Simulation summary

Task: estimate the HSE06 on r2SCAN geometries result for AlN [P6₃mc] (wurtzite structure, in tension along [0001], other stresses relaxed) (remark: on a coarse k-mesh that may miss the band edges).
Answer: band gap (at r2SCAN's highest stress) 3.74 eV

Q: What does vdW-DF2 give for EtCpH adsorbed on bare Cu(111) (coverage 1.14 per nm², intact) (remark: the same calculation in r2SCAN+rVV10 missed its lab check)?
A: The adsorption energy (negative if bound) is -0.60 eV.